Within r²SCAN on HSE06 geometries, a La–Cu defect pair (La_Al–Cu_i) in alpha-aluminum oxide (charge +3, spin 1, about C1 symmetry, nucleus: Cu with 6 O at 1.87 to 1.93 Å and 1 Al at 2.27 Å, part of the defect and with the most spin) (remark: transition-metal guests' couplings missed their lab check; the orbital term is left out, and may be large) is found to have an anisotropic part (A∥ − A_iso)/2 of the ⁶³Cu hyperfine interaction of -8.87 MHz.
A Cu–vacancy defect pair (Cu_Zn–Vac_O) in wurtzite zinc oxide [P63mc] (charge 0, spin 1/2, about Cs symmetry, nucleus: Cu with 3 O at 1.91 to 1.95 Å, part of the defect and with the most spin) was studied in HSE06 (remark: transition-metal guests' couplings missed their lab check; this charge is never the stable one; the orbital term is left out, and may be large), where its anisotropic part (A∥ − A_iso)/2 of the ⁶³Cu hyperfine interaction equals -269 MHz.